Task: estimate the r2SCAN result for Ni2Ge in P21/m.
Answer: E_form -0.2 eV atom⁻¹
Measurements on Ni2Ge (Pnma) find a formation enthalpy of -26.3 kcal/mol, or -0.38 eV/atom (298 K).

Q: What does r2SCAN give for Sr2Pt8As in Amm2?
A: The E_form is -0.7 eV atom⁻¹.

Task: estimate the r2SCAN result for Li3CmS3 in R-3.
Answer: E_form -1.8 eV atom⁻¹

Task: estimate the r2SCAN result for Sc8RhZn2 in C2/m.
Answer: E_form -0.3 eV atom⁻¹

Task: estimate the r2SCAN+rVV10 result for PdTeSe3 in P-1.
Answer: E_form -0.1 eV atom⁻¹

Q: What does r2SCAN give for Zr6GeAs3P2 in C2/m?
A: The E_form is -1.3 eV atom⁻¹.

Q: What does r2SCAN give for MnRu3Al4 in I4/mmm?
A: The E_form is -0.7 eV atom⁻¹.

Q: What does r2SCAN give for Zr3Rh4Sn in Pm?
A: The E_form is -0.8 eV atom⁻¹.

Task: estimate the r2SCAN result for Sc3Ir in Immm.
Answer: E_form -0.6 eV atom⁻¹

Task: estimate the r2SCAN+rVV10 result for K3GdAs2S8 in C2/c.
Answer: E_form -1.1 eV atom⁻¹

Q: What does r2SCAN give for ScCoIr in Imma?
A: The E_form is -0.7 eV atom⁻¹.

Q: What does r2SCAN+rVV10 give for ordered SrTe0.5S0.5 in P4/mmm?
A: The E_form is -2.2 eV atom⁻¹.

Q: What does r2SCAN+U give for Mg14MnFeO16 in P4/mmm?
A: The E_form is -2.9 eV atom⁻¹.

Task: estimate the r2SCAN result for TiVCu in P4/nmm.
Answer: E_form -0.1 eV atom⁻¹

Q: What does r2SCAN+U give for Sr4Y2Cu4Fe2O15 in Fmmm?
A: The E_form is -2.3 eV atom⁻¹.

Task: estimate the r2SCAN result for CuMgPuSe3 in P21/m.
Answer: E_form -1.3 eV atom⁻¹

Q: What does r2SCAN give for ZrNb2Mn3 in P4/mmm?
A: The E_form is 0.1 eV atom⁻¹.

Q: What does r2SCAN+U+rVV10 give for BaMnSn2Br8 in P-1?
A: The E_form is -1.3 eV atom⁻¹.

Q: What does r2SCAN give for Hf2Cu5Zn5 in Pmmm?
A: The E_form is -0.2 eV atom⁻¹.

Task: estimate the r2SCAN result for LiTl(SeO4)2 in C2/m.
Answer: E_form -0.9 eV atom⁻¹

Task: estimate the r2SCAN result for TiMn2Pd8 in C2/m.
Answer: E_form -0.5 eV atom⁻¹

Q: What does r2SCAN+U give for PtCrTaO6 in P42nm?
A: The E_form is -2.1 eV atom⁻¹.

Q: What does r2SCAN+rVV10 give for C12H13CdNO6S2 in P21?
A: The E_form is -0.4 eV atom⁻¹.

Q: What does r2SCAN give for RaRuF6 in R-3m?
A: The E_form is -2.9 eV atom⁻¹.

Task: estimate the r2SCAN result for Ba2CaCu2MoO8 in P4/mmm.
Answer: E_form -2.2 eV atom⁻¹

Q: What does r2SCAN give for KAgO2 in Pmmm?
A: The E_form is -0.8 eV atom⁻¹.

Task: estimate the r2SCAN result for Dy4RhCd in F-43m.
Answer: E_form -0.5 eV atom⁻¹

Task: estimate the r2SCAN result for IrPd2Sn4 in R-3m.
Answer: E_form -0.3 eV atom⁻¹

Q: What does r2SCAN give for Mn2Fe3Ge in I41/amd?
A: The E_form is 0.0 eV atom⁻¹.

Task: estimate the r2SCAN result for Sc3Ni2Si2 in Pbcm.
Answer: E_form -0.8 eV atom⁻¹

Task: estimate the r2SCAN+rVV10 result for C3H9NOSi in P21/c.
Answer: E_form -0.2 eV atom⁻¹

Q: What does r2SCAN+rVV10 give for NaPdCl4 in P21/c?
A: The E_form is -1.1 eV atom⁻¹.